Calculated properties

MoPt2 (Immm), (001) surface, 12.4 Å film by optB88-vdW (remark: doubtful: it includes the strain energy of another functional's geometry) → specific surface energy 2.52 J m⁻²
Ni₄Fe (C2/m), (100) slab, 7.2 Å thick film by MACE-MPA-0 (machine-learned potential) → specific surface energy 2.57 J m⁻²
Na₃K₂Cl₅ (I4/mmm), (100) slab, 6.3 Å thick film by PBE+D3 (remark: doubtful: it includes the strain energy of another functional's geometry) → specific surface energy 0.39 J m⁻²
HgCo₂Ti (Fm3̄m), (110) slab, 6.4 Å thick film by PET-OMat-S (machine-learned potential) → specific surface energy 1.45 J m⁻²